DFT results

Task: estimate the HSE06 result for LaYSe3 [Cmcm, orthorhombic].
Answer: calculated least direct gap 1.66 eV and calculated band gap with spin-orbit coupling 1.11 eV

Q: What does r2SCAN give for Mo4Sb2O17 [P-1]?
A: The net magnetic moment is 0.0 μB/atom.

Task: estimate the r2SCAN result for LaCoAl [P4/nmm, tetragonal].
Answer: shear modulus 24 GPa and Young's modulus 64 GPa

Task: estimate the r2SCAN result for the (111) face of TiIr [Cmcm, orthorhombic].
Answer: surface energy 2.3 J/m2

Task: estimate the r2SCAN result for β-Mg2SiO4.
Answer: formation energy -3.1 eV/atom
In the lab, it shows a formation enthalpy of -2142 kJ/mol (β, 298 K).

Q: What does the study of a defect (r2SCAN+rVV10, against HSE06's band edges) give for an interstitial hydrogen atom in CuHgBe2GaTe5 [C2221, orthorhombic]?
A: The defect's formation energy in mid-gap, under the growth that favours it is 1.44 eV.

Q: What does the study of adsorption in BEEF-vdW (on RPBE's structures) give for the (100) face of Ni7RhAs7Se8S [P1, triclinic] (slab: large)?
A: The spread of the adsorption energy of H over BEEF-vdW's ensemble is 0.08 eV, the spread of the adsorption energy of S over BEEF-vdW's ensemble is 0.21 eV and the spread of the adsorption energy of H less that of S over BEEF-vdW's ensemble is 0.19 eV.

Q: What does r2SCAN give for KZr4Ni2P3Te2 [R-3m, rhombohedral]?
A: The mean surface energy of the equilibrium shape is 0.80 J/m², the share of the equilibrium shape on its main form of face is 47 %, the flatness of the equilibrium shape is 1.94, the elongation of the equilibrium shape is 1, the sphericity of the equilibrium shape is 0.84 and the formation energy of a 5 nm particle is -1.137 eV per atom.

Task: estimate the r2SCAN+rVV10 result for Hg4Te3Se [Pmn21, orthorhombic].
Answer: elongation of the equilibrium shape 1.54, flatness of the equilibrium shape 1.04, share of the equilibrium shape on its main form of face 21 %, mean surface energy of the equilibrium shape 0.26 J/m², formation energy of a 5 nm particle -0.098 eV per atom and sphericity of the equilibrium shape 0.92

Task: estimate the r2SCAN result for Th3Pd3Sb4 [I-43d, cubic].
Answer: calculated band gap 0.9 eV

Task: estimate the r2SCAN+rVV10 result for CoIn2S4 [Fd-3m].
Answer: mean surface energy of the equilibrium shape 0.69 J/m², flatness of the equilibrium shape 1, elongation of the equilibrium shape 1, sphericity of the equilibrium shape 0.97 and formation energy of a 5 nm particle -0.570 eV per atom

Task: estimate the r2SCAN result for Si39C41 [P-4].
Answer: electronic permittivity by r2SCAN 6.57

Q: What does r2SCAN+D4 give for H2Si2O3 [R-3m, rhombohedral]?
A: The exfoliation energy is 13.3 meV/Å² and the exfoliation energy without the dispersion term is 4.3 meV/Å².

Q: What does r2SCAN give for Li3MgCd2Te3Br3 [Pmn21, orthorhombic]?
A: The calculated band gap is 2.0 eV.

Task: estimate the r2SCAN+rVV10 result for K6Ba6In5AlP12 [P21212, orthorhombic].
Answer: volume 30 Å³/atom

Task: estimate the r2SCAN+rVV10 result for Li3GeS [R-3m].
Answer: net magnetic moment 0.0 μB/atom

Task: estimate the r2SCAN+rVV10 result for Bi10MnTe7 [P-3m1, trigonal].
Answer: formation energy -0.2 eV/atom

Task: estimate the G0W0@r2SCAN result for KPtAsS2 [P21, monoclinic] (against: InP).
Answer: calculated band gap by G0W0 2.76 eV

Task: estimate the r2SCAN+rVV10 result for MoCuCd6As16 [I222, orthorhombic].
Answer: volume 24 Å³/atom

Task: estimate the RPBE result for the (001) surface of Ba3HfTi2N6 [C2/m] (remark: on (001), C next to Ba, H to N).
Answer: energy of CH4's fragments side by side in RPBE 0.28 eV

Q: What does the study of doping limits (r2SCAN+rVV10, against HSE06's band edges) give for CuAu-I-type Ga2SbAs?
A: The p-type doping limit above the valence-band top is -0.92 eV and the n-type doping limit below the conduction-band bottom is -0.47 eV.

Task: estimate the r2SCAN result for Lu2Cu3AlS6 [P31m, trigonal].
Answer: net magnetic moment 0.0 μB/atom

Task: estimate the r2SCAN+rVV10 result for Zn2Sb6Te4Se5S2 [P-3m1, trigonal].
Answer: net magnetic moment 0.0 μB/atom

Q: What does HSE06 give for Cu2B2O5 [P-1, triclinic]?
A: The volume is 11 Å³/atom.

Q: What does r2SCAN give for KNdW2O8 [I-4]?
A: The shear modulus is 36 GPa and the Young's modulus is 95 GPa.

Q: What does r2SCAN give for the (102) face of Ti2OsIr2Ge2 [I-42d, tetragonal]?
A: The work function is 4.4 eV.

Task: estimate the r2SCAN result for the (110) face of Ni5Pt3 [Cmmm, orthorhombic].
Answer: surface energy 2.2 J/m2

Task: estimate the r2SCAN result for Cu2Zr7O16 [Fddd, orthorhombic].
Answer: formation energy -3.2 eV/atom

Task: estimate the r2SCAN+U result for AlMoO3 [P21/m, monoclinic].
Answer: net magnetic moment 0.0 μB/atom

Task: estimate the band alignment (HSE06, as a correction to r2SCAN) result for the (010) surface of Sr2CdMoO6 [P21/c] (against: GaAs).
Answer: barrier for electrons from GaAs by HSE06 0.62 eV, barrier for holes from GaAs by HSE06 1.84 eV and limiting barrier from GaAs by HSE06 0.62 eV

Q: What does r2SCAN give for Mg2ZnBN3 [P63/mmc]?
A: The volume is 12 Å³/atom.

Q: What does r2SCAN+U give for V3(PO4)2 [P21/c, monoclinic]?
A: The formation energy is -2.4 eV/atom.